Calculated properties

compound & method & result \\
\hline
K2LiAlF6:Cr³⁺ at 8 GPa & VASP and PySCF (embedded CASSCF) & ²E level 2.438 eV; Stokes shift of ⁴T2 0.298 eV; emission energy 1.720 eV \\
Cs2KScF6:Cr³⁺ at 7 GPa & VASP and PySCF (embedded CASSCF) & ²E level 2.444 eV; ⁴T2 absorption 1.890 eV; Stokes shift of ⁴T2 0.300 eV; emission energy 1.591 eV \\
K2SiF6:Mn⁴⁺ at 6.5 GPa & embedded-cluster CASCI(3,5) on r2SCAN orbitals & ²E level 1.794 eV; Stokes shift of ⁴T2 0.367 eV; emission energy 1.794 eV \\
Rb2NaGaF6:Cr³⁺ at 6 GPa & embedded-cluster CASCI(3,5) on r2SCAN orbitals & ²E level 1.965 eV; ⁴T2 absorption 1.838 eV; Stokes shift of ⁴T2 0.320 eV; emission energy 1.519 eV \\
Cr(III)-doped Rb2KAlF6 pressurized to 7 GPa & embedded-cluster CASCI(3,5) on r2SCAN orbitals & ²E level 1.983 eV; emission energy 1.693 eV \\
Cr3+-activated Cs2NaInF6 & embedded-cluster CASCI(3,5) on r2SCAN orbitals & ²E level 1.960 eV; Stokes shift of ⁴T2 0.374 eV; emission energy 1.319 eV \\
Cr(III)-doped Rb2NaAlF6 pressurized to 8 GPa & VASP and PySCF (embedded CASSCF) & ²E level 2.440 eV; Stokes shift of ⁴T2 0.281 eV; emission energy 1.701 eV \\
Cs2KAlCl6:Cr³⁺ at 8 GPa & our DFT code and PySCF (cRPA) & ²E level 1.179 eV; Stokes shift of ⁴T2 0.164 eV; emission energy 1.179 eV \\
Mo(III)-doped Cs2NaInCl6 pressurized to 5 GPa & our DFT code and PySCF (periodic CASCI) & ²E level 1.144 eV; Stokes shift of ⁴T2 0.520 eV; emission energy 1.144 eV \\
Cr3+-activated Cs2NaScCl6 & VASP and PySCF (embedded CASSCF) & ²E level 2.371 eV; ⁴T2 absorption 1.481 eV; emission energy 1.172 eV \\